Calculated properties

| crystal | space group | case | experimental value | method | remark | result |
|---|---|---|---|---|---|---|
| rhombohedral bismuth triselenide | R-3m | - | band gap 0.28 eV (tetradymite type) | PBE0@PBE | - | calculated band gap 0.97 eV |
| germanium monoselenide (GeSe) | - | atomically thin sheet, in-plane ε_xx = ε_yy = +1% | - | PET-OMat-S (machine-learned potential) | doubtful: it relaxed to a cell whose proportions differ from the given one's by over 8% | lowest optical phonon at the zone centre (negative if imaginary) 68.67 cm⁻¹ |
| BiRuO3 | R3c | ε_biax = +1.5% in the (0001) plane | - | GGA-PBEsol | - | density of states within about 0.2 eV of the Fermi level 0.630 states/eV per atom; energy relative to the unstrained cell 5.965 meV/atom; mean in-plane stress, positive in tension 5.540 GPa |
| PdPtGeSi | Pm | ε_biax = +2% in the (001) plane | - | PET-OMAD-S (machine-learned potential) | - | volume 15.6 Å³/atom |